DFT results

## monoclinic HfO2 (P21/c), N on O's site next to interstitial F, charge -1, spin 1/2, on the O site with 3 Hf at a mean 2.08 Å, about C1 symmetry, nucleus: Hf with 6 O at 2.04 to 2.27 Å and 1 N at 2.15 Å, 2.15 Å from the atom with the most spin
HSE06 results
remark: this charge is never the stable one; the isotropic part lacks core polarization
hafnium-177 hyperfine interaction tensor eigenvalue closest to zero: -17.7 MHz
hafnium-177 hyperfine interaction tensor eigenvalue with the middle absolute value: -17.9 MHz
largest-magnitude principal value of the ¹⁷⁷Hf hyperfine tensor: -19.6 MHz

## hafnium zirconium oxide HfZrO4 (Pc), Hf vacancy, polar orthorhombic phase, Hf and Zr in alternate (001) planes, charge -3, spin 1/2, about C1 symmetry, nucleus: Hf with 7 O at 2.04 to 2.26 Å, 3.21 Å from the atom with the most spin
HSE06 results
remark: this charge is never the stable one; the isotropic part lacks core polarization
hafnium-177 hyperfine interaction tensor eigenvalue closest to zero: -2.67 MHz
hafnium-177 hyperfine interaction tensor eigenvalue with the middle absolute value: -2.76 MHz
largest-magnitude principal value of the ¹⁷⁷Hf hyperfine tensor: -3.09 MHz